First-principles data

Compound	Case	Functional	Remark	Result
the fcc Cu(111) / Si-terminated fluorite CoSi2(111) junction	listed from the bottom up, matched at 7:3 surface cells, strained by up to 1.4%, each crystal's close-packed rows turned from the last one's by 11°	DFT (PBEsol)	the same calculation in r2SCAN missed its lab check; an idealized interface	interfacial work of adhesion, CoSi2 overlayer on Cu 2.79 J/m²
bcc W(110) / 4 atomic planes of Mo2N (fcc metal with ordered N in half of its octahedral holes)(001) / bcc W(110) junction	bottom layer first, near-coincidence cell with 8, 3 and 8 surface unit cells, strain no more than 2.7%, twist angles between neighbouring crystals' close-packed directions θ1 = 8°, θ2 = 8°	DFT (r2SCAN)	this method missed its lab check; an idealized interface; a layer is distorted or partly rebuilt	W_adh (Mo2N/upper W) 4.58 J/m²
bcc W(110) / 6 atomic planes of Ta-terminated anti-CdI2-type Ta2N(0001) / bcc W(110) junction	bottom → top, 9:8:9 surface cells, ε_max = 2.1%, close-packed rows ∥	DFT (PBEsol)	the same calculation in r2SCAN missed its lab check; an idealized interface	W_adh (Ta2N/upper W) 6.29 J/m²
fcc Ir(111)/bcc W(110)/fcc Ir(111) trilayer with a spacer 4 atomic planes thick	bottom/middle/top, surface cell ratio 15:14:15, ε_max = 1.8%, in-plane rotation of close-packed rows between adjacent crystals 11° (lower interface), 11° (upper interface), leads co-oriented	RPBE	the same calculation in r2SCAN missed its lab check; an idealized interface	Wad of the W/upper Ir interface 4.71 J/m²
fcc Rh(111)/ZrN(001)/fcc Rh(111) junction with 4 atomic layers of rock-salt ZrN	bottom/middle/top, surface cell ratio 5:3:5, ε_max = 1.6%, in-plane rotation of close-packed rows between adjacent crystals 14° (lower interface), 14° (upper interface), leads co-oriented	DFT (PBEsol)	the same calculation in r2SCAN missed its lab check; an idealized interface	W_adh (ZrN/upper Rh) 2.45 J/m²
bcc Mo(110) / 15 atomic planes of O-terminated monoclinic MoO2(010) / bcc Mo(110) junction	bottom layer first, near-coincidence cell with 12, 3 and 12 surface unit cells, strain no more than 2.8%, twist angles between neighbouring crystals' close-packed directions θ1 = 12°, θ2 = 12°	DFT (PBEsol)	the same calculation in r2SCAN missed its lab check; an idealized interface; a layer is distorted or partly rebuilt	W_adh (MoO2/upper Mo) 3.23 J/m²
fcc Cu(111) / Pnma Ru2Si(010) junction	layers listed bottom to top, 20:3 commensurate supercell, up to 1.8% strain, close-packed directions misaligned by 2° between successive crystals	DFT (PBEsol)	the same calculation in r2SCAN missed its lab check; an idealized interface	interfacial work of adhesion, Ru2Si overlayer on Cu 3.10 J/m²
bcc Mo(110) / 6 atomic planes of Ta-terminated anti-CdI2-type Ta2N(0001) / bcc Mo(110) junction	bottom → top, 9:8:9 surface cells, ε_max = 2.5%, close-packed rows ∥	DFT (PBEsol)	the same calculation in r2SCAN missed its lab check; an idealized interface	W_adh (Ta2N/upper Mo) 5.87 J/m²
coincidence interface of tetragonal MoSi2(110) with Ru(0001)	7:19 coincidence cell, rotation angle 4.2°, Ru strained by 1.6% and 1.3%	RPBE	the same calculation in r2SCAN missed its lab check; an idealized interface	work of adhesion 3.61 J/m²
fcc Cu(111)/bcc W(110)/fcc Cu(111) trilayer with a spacer 7 atomic planes thick	bottom/middle/top, surface cell ratio 9:7:9, ε_max = 1.7%, in-plane rotation of close-packed rows between adjacent crystals 7° (lower interface), 7° (upper interface), twin-related leads	RPBE	the same calculation in r2SCAN missed its lab check; an idealized interface	Wad of the W/upper Cu interface 3.10 J/m²
bcc W(110)/bcc W(110) contact with a bcc Ta(110) interlayer 2 atomic planes thick	layers bottom-up, max. strain 2.7%, close-packed directions parallel	DFT (PBEsol)	the same calculation in r2SCAN missed its lab check; an idealized interface	Wad of the Ta/upper W interface 6.58 J/m²
Ta-terminated rock-salt TaN(111) / Si-terminated fluorite CoSi2(111) junction	layers listed bottom to top, 13:9 commensurate supercell, up to 0.3% strain, close-packed directions misaligned by 14° between successive crystals	DFT (r2SCAN)	this method missed its lab check; an idealized interface	W_adh for TaN (bottom)/CoSi2 (top) 4.01 J/m²
bcc W(110) / Ir2Si-terminated MnP-type IrSi(101) junction	bottom-up layer order, 15:4 surface-cell ratio, up to 2.4% applied strain, close-packed rows parallel	DFT (PBEsol)	the same calculation in r2SCAN missed its lab check; an idealized interface; a lower structure may exist	interfacial work of adhesion, IrSi overlayer on W 4.55 J/m²
CsCl-type NiAl(110) / Al-terminated θ-CuAl2(110) junction	bottom-up layer order, 7:4 surface-cell ratio, up to 2.6% applied strain, close-packed rows parallel	RPBE	the same calculation in r2SCAN missed its lab check; an idealized interface; a lower structure may exist	W_adh for NiAl (bottom)/CuAl2 (top) 1.85 J/m²
fcc Cu(111)/Ir(111) bimetal junction with fcc Ir	layer sequence from the bottom, lattice-matched with 13:12 surface cells, maximum strain of 1.7%, close-packed rows rotated 16° from the crystal below, about 25% of atoms randomly exchanged between the two boundary planes, most stable of 3 small samples	DFT (PBEsol)	the same calculation in r2SCAN missed its lab check; the mixing is imposed, and needn't be stable	adhesion work Wa of Ir on underlying Cu, inclusive of the demixing energy 3.35 J/m²
Si-terminated fluorite CoSi2(111) / CsCl-type RhAl(110) junction	listed from the bottom up, strained by up to 2%, each crystal's close-packed rows turned from the last one's by 9°	DFT (PBEsol)	the same calculation in r2SCAN missed its lab check; an idealized interface	W_adh for CoSi2 (bottom)/RhAl (top) 2.76 J/m²
interface between fcc Cu(111) and C40-type NbSi2(0001)	layers listed bottom to top, 4:1 commensurate supercell, up to 2.7% strain, close-packed directions misaligned by 28° between successive crystals	DFT (r2SCAN)	this method missed its lab check; an idealized interface; it has moments that may be an artifact	interfacial work of adhesion, NbSi2 overlayer on Cu 3.26 J/m²
fcc Cu(111)/hcp Re(0001) (4 atomic layers)/fcc Cu(111) stack	bottom/middle/top, surface cell ratio 16:13:16, ε_max = 1.1%, in-plane rotation of close-packed rows between adjacent crystals 14° (lower interface), 14° (upper interface), leads co-oriented	RPBE	the same calculation in r2SCAN missed its lab check; an idealized interface	Wad of the Re/upper Cu interface 2.59 J/m²
the hcp Ru(0001) / CsCl-type RhAl(110) junction	listed from the bottom up, matched at 15:8 surface cells, strained by up to 1.9%, close-packed rows parallel	DFT (r2SCAN)	this method missed its lab check; an idealized interface	interfacial work of adhesion, RhAl overlayer on Ru 4.01 J/m²
the coincidence interface of Si-terminated NiSi2(111) with N-terminated TiN(111)	matched at 7:12 surface cells, rotated by 10.9°, TiN strained by -2.8% and -2.8%	DFT (r2SCAN)	this method missed its lab check; an idealized interface; a lower structure may exist; the parted face is only metastable	work of adhesion 2.26 J/m²; work of separation along the original interface plane, each face keeping its interfacial atoms 2.69 J/m²
fcc Cu(111)/TiN(001)/fcc Cu(111) junction with 6 atomic layers of rock-salt TiN	bottom/middle/top, surface cell ratio 5:3:5, ε_max = 2.3%, in-plane rotation of close-packed rows between adjacent crystals 14° (lower interface), 14° (upper interface), leads co-oriented	DFT (PBEsol)	the same calculation in r2SCAN missed its lab check; an idealized interface	W_adh (TiN/upper Cu) 1.42 J/m²
fcc Cu(111) / Pmmn Cu3Al(100) junction	bottom-up layer order, 4:1 surface-cell ratio, up to 1.1% applied strain, close-packed rows parallel	DFT (PBEsol)	the same calculation in r2SCAN missed its lab check; an idealized interface	interfacial work of adhesion, Cu3Al overlayer on Cu 3.19 J/m²
CsCl-type RuAl(110) / C11b WSi2(110) junction	layers listed bottom to top, 11:8 commensurate supercell, up to 2.1% strain, close-packed directions misaligned by 13° between successive crystals	RPBE	the same calculation in r2SCAN missed its lab check; an idealized interface	W_adh for RuAl (bottom)/WSi2 (top) 3.27 J/m²
bcc Mo(110) / one sheet of graphene / CsCl-type NiAl(110) junction	layers from the bottom up, 19:26:12 surface unit cells, at most 2.5% strain, close-packed rows turned 5° then 8° layer by layer, zigzag rows for the sheet	r²SCAN+rVV10	the same calculation in r2SCAN missed its lab check; an idealized interface	work of adhesion (between the lower Mo and the graphene) 1.23 J/m²; work of adhesion (between the graphene and the upper NiAl) 0.53 J/m²